Formula, System, Method, Remark, Result
amorphous In-Ga-Zn oxide (In:Ga:Zn = 3:2:1), "O atom (neighbours Ga at 1.91 Å (which has 3 O), In at 2.20 Å (6 O), In at 2.25 Å (6 O), In at 2.27 Å (6 O); 2.53 Å from the defect) at an O vacancy with one H 2.0 Å away (charge -1; as H on metal; the missing O was bonded to 3 In and 1 Ga; the metals nearest to the vacant site are Ga at 1.8 Å, In at 1.8 Å, In at 2.2 Å, In at 2.4 Å and Ga at 3.8 Å)", r²SCAN ΔSCF, "not checked against measurements; a learned potential made the glass; it may ionize in a larger cell; metals trap two of the electrons, and in HSE06 such forms are almost never as stable as charge +1; without the cell's charged background, about 0.2 eV higher per unit of positive charge", core-level O 1s binding-energy shift (relative to its element's mean in the defect-free film) -0.13 eV
formation of RhH(CO)₃* and CO* from RhH(CO)₄* on the (111) facet of Rh already carrying 7.9 CO* per nm², 1.01 nm² cell, rev-vdW-DF2, the saddle has no imaginary mode on a rigid slab, Rh-O distance in the transition state (breaking bond) 3.09 Å; net Bader charge on the adsorbate in the transition state -0.06 e; zero-point correction to the forward barrier -0.04 eV